Computed values

PBEsol predicts that wurtzite-type Al₀.₇₅Sc₀.₂₅N with indium substituted on 12.5% of the cation sites (zero pressure, one Al₃₀Sc₁₂In₆N₄₈ SQS) has an ε11^S (static, ⊥ c) of 10.04 and an εzz (static, z ∥ c) at constant strain of 12.94.
PBEsol gives SiC (P6₃mc) (4H phase, isotropic in-plane tensile strain in (11-20), relaxed along the plane normal) an average biaxial true stress at 12% equibiaxial strain of 42.0 GPa, an average biaxial true stress at 14% equibiaxial strain of 44.2 GPa, an average biaxial true stress at 16% equibiaxial strain of 45.3 GPa, an average biaxial true stress at 18% equibiaxial strain of 45.1 GPa and an average biaxial true stress at 20% equibiaxial strain of 44.0 GPa.
CCSD(T)//ωB97X-D3(BJ) gives neutral loss of NH₃ on electron ionization of gaseous YCl₃(NH₃) (products: YCl₃⁺ + NH₃ + 2 e⁻) (remark: not checked against measurements) a reaction threshold energy from thermochemistry at 0 K of 12.21 eV.
transition-state theory on HSE06-D3(BJ)//r2SCAN+rVV10 (no better than guessing on published processes) predicts that the initial uptake of SiCl4 with no inhibitor on clean Ge(100)-p(2×2) with buckled dimers vs. amorphous SiO₂ with 4.1 OH/nm² (precursor supplied at 10 Pa) (remark: r2SCAN+rVV10 missed its lab check on sticking probabilities; first steps on ideal surfaces, not a film's selectivity; one patch of a glass that a learned potential made; the reference surface relaxed to a lower form; the slab has a lower form; this approach missed its lab check on selectivity; uptake on bare Ge may be too low) has a log10 uptake rate ratio (bare Ge to SiO₂) at 400 °C of 6.1.
RPBE ΔSCF on r2SCAN+rVV10 geometries gives a C atom (bonded to 3 C) of intact adsorbed Pt(MeCp)Me3 on Mo(110) (clean surface) (surface coverage 0.89 nm⁻²) (remark: not checked against measurements; partly dissociated, with a bond stretched by over 18%) a core-level C 1s binding-energy shift (relative to C bonded to 3 C and Pt in gaseous Pt(MeCp)Me3, after adding the adsorbate-free surface's work function) of -2.16 eV.
scalar-relativistic PBE0 predicts that an isolated neutral Al–Ca atom pair (lowest-energy state found, zero impact parameter, as a function of c.m. collision energy) (remark: not checked against measurements) has a distance of closest approach r0 at E = 1 eV of 2.186 Å, a distance of closest approach r0 at E = 3 eV of 1.944 Å, a distance of closest approach r0 at E = 10 eV of 1.566 Å, a distance of closest approach r0 at E = 30 eV of 1.248 Å, a distance of closest approach r0 at E = 100 eV of 0.939 Å and a distance of closest approach r0 at E = 300 eV of 0.646 Å.
r²SCAN gives an O atom (bonded to 3 In and 1 Zn; 3.81 Å from the defect) at interstitial H (charge -1; as a hydroxyl; nearest metals In at 2.4 Å, In at 2.5 Å, In at 2.6 Å, In at 2.9 Å and In at 3.1 Å) in amorphous In-Ga-Zn-O (In:Ga:Zn = 10:1:1) (remark: not checked against measurements; a learned potential made the glass; it may ionize in a larger cell; metals trap two of the electrons, and in HSE06 such forms are almost never as stable as charge +1; without the cell's charged background, about 0.2 eV higher per unit of positive charge; with the core hole its sign may differ) an O 1s BE shift (initial state only) vs. mean O BE of the defect-free film of 0.20 eV and a ΔEB(O 1s, initial state) with respect to the same site in the defect-free cell of -0.11 eV.
optB88-vdW//PBE0-D3(BJ) gives the gas-phase reaction Al(CH3CH(CH2)CH3)2(dmap) → Al(CH3CH(CH2)CH3)2 + dmap (dmap: 1-dimethylamino-2-propoxide) (remark: not checked against measurements) a ΔH_rxn at 298 K of 513.0 kJ mol⁻¹.
harmonic transition-state theory on optB88-vdW//rev-vdW-DF2 predicts that the decomposition of adsorbed Ti(CH₃)₂ to adsorbed Ti(CH₂)(CH₃) and adsorbed H on silicon-terminated TiSi(210) (indexed with b < c < a) (remark: the same calculation in rev-vdW-DF2 missed its lab check on barriers) has a log₁₀ of the forward rate constant kf (s⁻¹) at 200 °C of 3.1, a log₁₀ of the forward rate constant kf (s⁻¹) at 300 °C of 4.8, a log₁₀ of the forward rate constant kf (s⁻¹) at 400 °C of 6.1 and a log10 of the backward rate constant in site⁻¹ s⁻¹ at 300 °C and unit coverages of 8.2.
r2SCAN+rVV10 gives Si(OEt)4 adsorbed on bare rutile SnO2(110) (adsorbed without dissociation, 0.78/nm²) (remark: at best metastable, as a reacted form is lower in r2SCAN+rVV10) a total Bader charge summed over the adsorbate atoms, net of nuclear charge of 0.13 e and a change in vacuum level on adsorption of -1.26 eV.
harmonic transition-state theory on r2SCAN+rVV10//rev-vdW-DF2 gives the dissociation step *W(OH)F₄ → *WF₄ + *OH on the (110) facet of W (remark: the same calculation in rev-vdW-DF2 missed its lab check on barriers) a log₁₀ of the forward rate constant kf (s⁻¹) at 200 °C of 10.9, a log₁₀ of the forward rate constant kf (s⁻¹) at 300 °C of 11.1, a log₁₀ of the forward rate constant kf (s⁻¹) at 400 °C of 11.2 and a log10 of the backward rate constant in site⁻¹ s⁻¹ at 300 °C and unit coverages of 6.3.
HSE06 on r2SCAN geometries predicts that an O atom (bonded to 1 In and 3 Zn; 3.90 Å from the defect) at interstitial H (charge -1; as H on metal; nearest metals In at 1.8 Å, In at 2.0 Å, Zn at 3.0 Å, Zn at 3.0 Å and Zn at 3.2 Å) in amorphous In-Ga-Zn oxide (In:Ga:Zn = 1:1:4) (remark: such values missed their lab check; a learned potential made the glass; usually not the lowest form at this charge; includes a lasting rearrangement of the glass) has a ¹⁷O quadrupole coupling constant (C_Q) of 2.62 MHz.